MgHg2STe2 (P3m1), Sb substituting for Mg, 1 in 4 by DFT-LDA => calculated gap between filled and empty levels 0.000 eV